With DFT-r2SCAN, we obtain for La2Ag2ZnSn (Pc, monoclinic) (constrained to the La2Pd2ZnSn lattice) a theoretical bandgap of 0.00 eV.
With DFT-PBEsol, we obtain for a sheet of B2PN (biaxially strained in plane by -1.5%) a mean distance to the closest neighbouring atom of 1.538 Å, a distance between the outermost atomic planes of 0.000 Å, a minimum first-shell distance around B of 1.437 Å and a longest B bond length in the first coordination shell of 1.522 Å.
With DFT-PBE, we obtain for Ga4NPSb2 (R3m, rhombohedral) a volume per atom of 23.1 Å³ per atom.
Calculations on Ba2ScNbO6 (P4/mmm, tetragonal) (ε_[110] = +2%, uniaxial) with PET-OMat-S (machine-learned potential) yield a volume per atom of 14.7 Å³ per atom.
Calculations on RhRu2Ni (P3m1, trigonal) with DFT-PBE yield a near-Fermi-level density of states (DOS, window half-width ≈ 0.2 eV) of 1.258 states/eV per atom, an average electron speed at the Fermi level of 3.264 10⁵ m/s, a Drude plasma energy ħω_p averaged over directions of 6.270 eV, an in-plane Drude plasma frequency of 6.505 eV, an intraband plasma energy for polarisation parallel to the c axis of 5.770 eV and a directionally averaged resistivity–mean free path product of 5.678 10⁻¹⁶ Ω m².
Calculations on lutetium scandate (R3m, rhombohedral) (ε_[0001] = +3%, uniaxial) with PET-OMat-S (machine-learned potential) yield a lowest zone-center optical phonon frequency (negative if imaginary) of 111.1 1/cm.
With SevenNet-l3i5 (machine-learned potential), we obtain for WMoN2 (Imm2, orthorhombic) (+1% uniaxial deformation along [100], cell otherwise fixed) an energy relative to the unstrained structure of 1.524 meV/atom and a uniaxial tensile stress (negative in compression) of 4.701 GPa.
Calculations on Ba2BiTaO6 (P4/mmm, tetragonal) with DFT-PBEsol yield a formation enthalpy of -2.62 eV per atom.